According to SCAN, Pt$_{2}$TiLi [Fm-3m, no. 225] has a density of states within about 0.2 eV of the Fermi level of 0.559 states/eV per atom and a mean Fermi velocity of 5.713 10⁵ m/s.